{"formula": "Li4RuIrO6", "sg": "C2", "case": "+2.4% biaxial strain in the (010) plane", "xc": "TPSS", "net magnetic moment μ [μB per atom]": 0.25}